First-principles data

compound; case; method; remark; relaxation volume for q = -1, E_F at the VBM [Å^3]; relaxation volume for q = -1, E_F at the CBM [Å^3]
baddeleyite (zirconium(IV) oxide); oxygen divacancy (V_O–V_O), lowest-energy configuration for each charge state; HSE06; not checked against measurements; -1.3; -0.7